First-principles data

A neutral As-on-P antisite (site 2 of 2) in Ga4NP2As (space group Pm) (32-atom cell, from the pure elements) was studied in HSE06, where its energy of formation equals 0.23 eV.

A neutral Ag vacancy in ScAgTe2 (space group R3m) (28-atom cell, from the pure elements) was studied in SevenNet-0 (machine-learned potential), where its energy of formation equals 0.14 eV.

Within r2SCAN, a neutral vacant Cu site (VCu) in MnCu4ZnAl2 (space group P4/mmm) (32-atom simulation cell, with respect to the elemental phases) (remark: doubtful: it includes the strain energy of another functional's geometry) is found to have an energy of formation of 0.72 eV.

A neutral C interstitial in Co2PtNi (space group P4/mmm) (32-atom cell, from the pure elements) was studied in PBEsol, where its energy of formation equals 0.55 eV.

Within MACE-MPA-0 (machine-learned potential), a neutral In antisite on the Ga site (InGa) (site 1 of 2) in InGa4AlN6 (space group R3) (24-atom simulation cell, with respect to the elemental phases) is found to have an energy of formation of 1.33 eV.

Within r2SCAN, a neutral vacant Sn site (VSn) (site 2 of 2) in CuGaSn3O8 (space group Cm) (26-atom simulation cell, with respect to the elemental phases) is found to have an energy of formation of 6.95 eV.

Within PBEsol, a neutral Zr vacancy in ZrAgZnSn (space group Pmmm) (32-atom cell, from the pure elements) is found to have an energy of formation of 2.37 eV.

A neutral vacant Se site (VSe) in Y4Se3S (space group Pm-3m) (32-atom simulation cell, with respect to the elemental phases) was studied in MS1 (remark: doubtful: it includes the strain energy of another functional's geometry), where its energy of formation equals 3.46 eV.

Within rVV10, a neutral In antisite on the Rh site (InRh) in Y3Rh2AuIn3 (space group P31m) (27-atom simulation cell, with respect to the elemental phases) (remark: doubtful: it includes the strain energy of another functional's geometry) is found to have an energy of formation of 1.12 eV.

A neutral vacant Sn site (VSn) in Pb3SnSe4 (space group P-1) (32-atom simulation cell, with respect to the elemental phases) was studied in PBEsol (remark: doubtful), where its energy of formation equals 1.35 eV.

Within SevenNet-l3i5 (machine-learned potential), a neutral Ni vacancy (site 4 of 4) in Mn2PtNi9 (space group Cmmm) (24-atom cell, from the pure elements) is found to have an energy of formation of 1.12 eV.

Within PBEsol, neutral O at an interstitial site (O_i) in Ca5Sn2Sb (space group I4/mcm) (32-atom simulation cell, with respect to the elemental phases) is found to have an energy of formation of -5.62 eV.

A neutral Mg antisite on the Sn site (MgSn) in Mg2Au4CuSn (space group R-3m) (32-atom simulation cell, with respect to the elemental phases) was studied in HSE06 (remark: doubtful: it includes the strain energy of another functional's geometry), where its energy of formation equals -1.07 eV.

A neutral Se vacancy (site 3 of 5) in Hf3Sn2S5Se5 (space group P3m1) (45-atom cell, from the pure elements) was studied in rVV10, where its energy of formation equals 3.35 eV.

A neutral Sc antisite on the Pt site (ScPt) (site 2 of 2) in ScPt2Zn (space group I-4m2) (36-atom simulation cell, with respect to the elemental phases) was studied in PET-MAD-S 1.6 (machine-learned potential), where its energy of formation equals 0.36 eV.

A neutral Al vacancy (next to 6 Al, 2 Rh and 4 W) in W2RhAl5 (space group P4/mmm) (32-atom cell, from the pure elements) was studied in PET-OMAD-S (machine-learned potential), where its energy of formation equals 2.24 eV.

Neutral H at an interstitial site (H_i) in BPSe4 (space group I-4) (30-atom simulation cell, with respect to the elemental phases) was studied in LDA (remark: doubtful: it includes the strain energy of another functional's geometry), where its energy of formation equals 0.62 eV.

Within AM05, a neutral In antisite on the Sn site (InSn) in Mg9InSn2 (space group P4/mmm) (24-atom simulation cell, with respect to the elemental phases) (remark: doubtful: it includes the strain energy of another functional's geometry) is found to have an energy of formation of 0.28 eV.

A neutral vacant vanadium site (Va_V) (site 1 of 7) in V13Pd3 (space group Amm2) (32-atom host supercell, V-rich regime) was studied in HSE06 (remark: doubtful: it includes the strain energy of another functional's geometry), where its energy of formation equals 3.02 eV.

A neutral vacant Sc site (VSc) (8-fold site) in Sc5Si3 (space group P63/mcm) (32-atom host supercell, Si-rich regime) was studied in LDA (remark: doubtful: it includes the strain energy of another functional's geometry), where its energy of formation equals 1.88 eV.

A neutral P vacancy (next to 2 Al and 2 Ga) in Ga4Al2N3P3 (space group P2) (24-atom cell, from the pure elements) was studied in HSE06 (remark: doubtful: it includes the strain energy of another functional's geometry), where its energy of formation equals 1.75 eV.

A neutral vacant Zn site (VZn) (5-fold site) in Ca3Cu3Zn8 (space group C2/m) (28-atom simulation cell, with respect to the elemental phases) was studied in HSE06 (remark: doubtful: it includes the strain energy of another functional's geometry), where its energy of formation equals 0.94 eV.

Within MACE-MPA-0 (machine-learned potential), a neutral La antisite on the Au site (LaAu) in La3Au2Cu4 (space group C2/m) (27-atom simulation cell, with respect to the elemental phases) is found to have an energy of formation of 2.25 eV.

Within SevenNet-l3i5 (machine-learned potential), a neutral F vacancy in AgF3 (space group Im-3) (32-atom cell, F-rich) (remark: doubtful) is found to have an energy of formation of 0.84 eV.